Calculated properties

We ran DFT (LDA) on wurtzite AlN with 16.7% Mg and 16.7% Zr on the cation sublattice (film orientation (0001), biaxial strain -1%, one Al32Mg8Zr8N48 SQS, switching path: uniform, via layered hexagonal) (remark: the same calculation in r2SCAN+rVV10 missed its lab check; real films switch at far lower fields) and found that its forward intrinsic coercive field (maximum-slope estimate from the switching path) is 26.1 MV/cm and its homogeneous-switching coercive field from the path's steepest slope, backward is 25.3 MV/cm.
We ran DFT-PBEsol on the band of the C-C stretch of CH3 bonded to C (mixed with the rock of CH3 bonded to C; skeletal bend at C bonded to three C and N; the highest in wavenumber of 3 such; 2 modes per cell) at the reacting site before the step O-H* + O-SiH2(NHtBu)* → (O)2SiH2* + tBuNH2 (earlier: SiH2(NHtBu)2 binds at O-H and loses NHtBu as tBuNH2) on a-InGaZnO4 with 6.9 surface OH sites per nm² (1.2 nm² supercell) (remark: not checked against measurements; one small patch, and a learned potential made the glass) and found that its infrared intensity I_⊥ (per cell, field perpendicular to the surface plane) is 3.0 km/mol.
When a Zn atom (bonded to 4 O; 2.74 Å from the defect) at an O vacancy holding two H (charge +2; as one H on metal and a hydroxyl; the missing O was bonded to 2 In and 2 Zn; nearest metals In at 2.1 Å, Zn at 2.1 Å, Zn at 2.4 Å, In at 2.8 Å and Zn at 3.0 Å) in a-InZnO (In:Zn = 1:2) is calculated with DFT-r2SCAN (remark: such values missed their lab check; a learned potential made the glass), the electric quadrupole interaction constant C_Q(⁶⁷Zn) is -19.0 MHz and the asymmetry parameter η of the electric field gradient tensor is 0.59.
When Cu on the Ga site in luzonite-type Ga0.75Al0.25As (alloy with an ordered atomic arrangement) is calculated with DFT-HSE06 (remark: may be too deep; this method missed its lab check on levels), the ZPL energy for electron capture by the -1 charge state is 0.95 eV, the lattice relaxation energy for electron capture by the -1 charge state is 0.17 eV, the mean phonon energy of the q → q − 1 electron-capture transition with q = -1 is 24 meV, the lower limit on the Huang–Rhys factor for electron capture by a center of charge -1 is 6.9, the classical activation energy for non-radiative electron capture by a centre of charge -1 is 0.93 eV and the PL peak position for radiative electron capture by the -1 charge state is 0.79 eV.
We ran DFT-r2SCAN on O-site F in amorphous Ga-Zn mixed oxide ([Ga]:[Zn] = 1:2) (E_F = E_CBM, μ referenced to ½F2 and ½O2) (remark: a learned potential made the glass; not checked against measurements; some of its traps are shallow in r2SCAN, and may ionise in a larger cell) and found that its formation energy standard deviation among defect sites, charge -1 is 0.42 eV.
When interstitial Ni (Ni(i)) diffusion in cuprite Cu2O (path: the lowest for long-range travel, charge 0) is calculated with DFT-PBEsol (remark: a rival form or path lies close; not checked against measurements), the ΔV_m (> 0 if the migration barrier rises under compression) is 0.0 Å3, the rate of change of the diffusion barrier with equibiaxial tensile strain in the (001) plane, lowest value over orientations is -17 meV/%, the dE_m/dε for in-plane biaxial strain, (001) plane (ε > 0 in tension, max. over orientations) is 13 meV/%, the min. dE_m/dε over orientations (uniaxial stress ∥ [110], tensile ε > 0) is -45 meV/% and the (∂E_m/∂ε)_max over orientations, uniaxial stress along [110], tension positive is 40 meV/%.
We ran transition-state theory on r2SCAN+rVV10 on an individual Mg adatom at the Cu(111) B-step with triangular microfacets (remark: this method missed its lab check on barriers; only a scale, as the barrier is under 3 kT) and found that its hopping rate per path along the step edge, at its foot, at 400 °C is 1.4e+11 s⁻¹.
When the O atom (of those within 4 Å) whose 1s level changes most at an O vacancy holding one H (charge -1; with two electrons trapped on metals) in a-GaZnO (Ga:Zn = 5:1) is calculated with LAK on r2SCAN geometries (remark: such values missed their lab check; a learned potential made the glass; some sites include a lasting rearrangement of the glass), the ¹⁷O NMR quadrupolar coupling magnitude abs(C_Q), averaged over 27 sites is 4.58 MHz, the smallest absolute ¹⁷O NQCC (C_Q) of 27 oxygen sites is 2.02 MHz, the greatest magnitude of C_Q = e²qQ/h for ¹⁷O among 27 sites is 6.38 MHz, the ¹⁷O NQCC (C_Q) magnitude scatter (1σ, N = 27 sites) is 1.02 MHz, the magnitude of the ¹⁷O quadrupole coupling constant C_Q (e²qQ/h), mean of 4 sites bonded to 2 Ga is 5.75 MHz and the mean abs(C_Q) of ¹⁷O bonded to 2 Ga and 1 Zn (4 sites) is 4.43 MHz.
We ran DFT-HSE06 on Nb on the Ge site in ordered GeSe0.75S0.25 in P-1, #2 (ordered alloy, Wyckoff 2i, site coordination 1 S + 2 Se, d_avg = 2.53 Å) and found that its lowest value of q among the stable charge states is -1 e.
When cleavage through a sheet of W on Co sites in the (111) plane of CoSi2 in Fm-3m (fluorite-type structure, 2.05 W per nm² or 1 per 4 primitive cells of the plane, neutral cell, cut between atomic planes 1.53 Å apart, with Si outermost on both sides) is calculated with DFT-r2SCAN (remark: not checked against measurements), the change in unrelaxed cleavage energy per W atom with respect to the pristine crystal is -0.35 eV, the maximum traction under rigid separation is 29.4 GPa and the relative change in cohesive strength (peak traction) vs. the pure crystal is -4.5 %.
When an extra oxygen atom in an interstitial position near the boundary between Al2O3 (amorphous) and In2O3(001) (bixbyite) (0.0 Å into the amorphous Al2O3 from interface 2, bonded to 2 Al + 1 O at charge +2, bonded to 4 In at charge -2) is calculated with DFT-HSE06 (remark: one site in one model; its depth differs with its charge; this method missed its lab check), the isotropic O-17 hyperfine coupling constant of the atom with the largest spin density, charge state -1 is -46.5 MHz.
When a Ga atom (bonded to 4 O; 3.73 Å from the defect) at interstitial H (charge -1; as H on metal; nearest metals In at 1.8 Å, In at 2.1 Å, Zn at 3.0 Å, In at 3.1 Å and In at 3.4 Å) in a-InGaZnO (In:Ga:Zn = 4:1:1) is calculated with HSE06 on r2SCAN geometries (remark: such values missed their lab check; a learned potential made the glass; usually not the lowest form at this charge), the ⁷¹Ga QCC (C_Q) is -8.1 MHz.